At the r2SCAN level, C on S's site next to C on S's site in 2H-WS2 (space group P63/mmc) (2H polytype, at the measured lattice, charge -2, D3h symmetry) shows a d(C–C) at the defect of 1.722 Å and a total magnetic moment (spin contribution) of 0 μB.